Crystal & Method & Interface separation energy [J m-2] & Shortest interatomic distance across the interface [Å] & Interfacial dipole [eV] \\
\hline
MgO(100) [Fm-3m]/PdS(001) [P4$_{2}$/m] & r2SCAN+rVV10 & 0.755 & 2.13 & -1.47 \\